First-principles data

Calculations on a Zn atom (bonded to 4 O at 1.86 to 2.37 Å) in reduced-density amorphous InGaZnO$_4$ (ρ = 5.24 g cm⁻³) (sample 6, generated by quenching, no defect introduced) with HSE06 on r2SCAN geometries (remark: such values missed their lab check; a learned potential made the glass) yield a ⁶⁷Zn quadrupole coupling constant (C_Q) of 37.6 MHz.